DFT results

## anorpiment (As2S3) (space group P-1), Ge(As)
the study of a defect (r²SCAN+rVV10, against HSE06's band edges, with one trapped carrier's self-interaction removed) results
defect formation energy E_f (EF at midgap, most favorable chemical potentials): 0.74 eV